First-principles data

Mo₂WN (P6₃/mmc) was studied in SevenNet-0 (machine-learned potential), where its softest optical mode frequency at q = 0 (negative if unstable) equals 40.39 cm-1.